First-principles data

LiYSn in F4̄3m by r2SCAN => net magnetic moment 0.00 μB per atom
W4Co11Al5 in I4/m by r2SCAN => net magnetic moment 0.70 μB per atom
U₂TeSe₂ in Pnma by r²SCAN+rVV10 => net magnetic moment 0.00 μB per atom
Rb2HfO3 in Cmcm by r2SCAN => net magnetic moment 0.00 μB per atom
YInTe₂ in R3m by r²SCAN+rVV10 => net magnetic moment 0.00 μB per atom
LaZn₂Ga₂ in Imm2 by r2SCAN => net magnetic moment 0.00 μB per atom
Na2CdS2 in Iba2 by r2SCAN => net magnetic moment 0.00 μB per atom
LiSc2Ag in P4/nmm by PBE => net magnetic moment 0.11 μB per atom